crystal, symmetry, system, theory, remark, result
cubic La₄AsN₃, "Pm3̄m, No. 221", -, LAK, doubtful: it includes the strain energy of another functional's geometry, formation energy -1.24 eV/atom
monoclinic Sc₆AsS₅, "C2/m, No. 12", -, r²SCAN, -, bulk modulus 102 GPa
tetragonal GaNi₆Ta, "P4/mmm, No. 123", "substitutional tungsten on the tantalum site, 1/4 substitution", LDA, doubtful: it includes the strain energy of another functional's geometry, energy of substitution 1.25 eV
Co3Ni, R-3m, -, HSE03, -, theoretical E_gap 0.00 eV
monoclinic ordered Ga₀.₈₇₅Al₀.₁₂₅P, "Pm, No. 6", "neutral gallium vacancy (site 3 of 5), 32 atoms/cell", LDA, "doubtful: the moment doesn't fit the electron count, so bands are partly filled on this k-mesh", theoretical largest E_g near the Fermi energy 1.003 eV; theoretical HOMO-LUMO energy gap ΔE_HL 0.000 eV
monoclinic ordered Ga₀.₅Al₀.₅P₀.₇₅As₀.₂₅, "Pm, No. 6", "neutral arsenic vacancy, 32 atoms/cell", r²SCAN, -, total magnetization of the cell 1 μ_B; largest atomic spin magnetic moment 0.146 μ_B
cubic ordered Hf₀.₇₅Zr₀.₂₅C, "Pm3̄m, No. 221", "neutral zirconium vacancy, 32 atoms/cell", r²SCAN, doubtful: the cell's symmetry or starting geometry may have kept it from a lower structure, electronic DOS in a window of about ±0.4 eV centered on the Fermi energy 0.232 states/eV per atom
NiSn2, Fm-3m, "neutral Sn-on-Ni antisite, 24-atom cell", rev-vdW-DF2, doubtful, electronic DOS in a window of about ±0.4 eV centered on the Fermi energy 0.487 states/eV per atom
orthorhombic SrO₃(100) slab, "Aea2, No. 41", 8.8 Å thick film, PBEsol, -, surface formation energy 0.50 J m-2
monoclinic Al₂HgSe₂, "C2/m, No. 12", -, PET-MAD-S 1.6 (machine-learned potential), -, atomic volume 28.0 Å^3/atom
tetragonal Ta₂ZrBa₃O₉, "P4/mmm, No. 123", "neutral oxygen vacancy (site 3 of 4), 30-atom supercell, referenced to the pure elements", WC, doubtful: it includes the strain energy of another functional's geometry, E_form 6.98 eV
BiSbSTe2, Cm, "sheet, 1 layer", rSCAN, doubtful: it includes the strain energy of another functional's geometry, formation energy -0.18 eV/atom